DFT results

compound; space group; theory; average of the 4 shortest interatomic distances from the Sb site [Å]
As3 Ga1 In3 Sb1; Pm; DFT-PBE; 2.802